Computed values

rhombohedral Li3IrAl2 in No. 160 by r2SCAN => E_f -0.47 eV atom⁻¹
monoclinic CuAl2Te3I in No. 8 by r2SCAN+rVV10 => E_f -0.48 eV atom⁻¹
rhombohedral BaSnN2 in No. 166 by r2SCAN => E_f -0.20 eV atom⁻¹
rhombohedral NaVO3 in No. 161 by LDA => E_f -2.52 eV atom⁻¹; vs experiment: NaVO3 (C2/c): formation enthalpy -274.04 kcal/mol (298 K)
tetragonal CsRb(N3)Br in No. 129 by r2SCAN => E_f -0.78 eV atom⁻¹
CdSc2Se4 in Fd-3m by r2SCAN+rVV10 => E_f -1.62 eV atom⁻¹
monoclinic LiSbS2 in No. 15 by r2SCAN => E_f -0.77 eV atom⁻¹
tetragonal K2AgAuH6 in No. 139 by HSE06 => E_f -0.12 eV atom⁻¹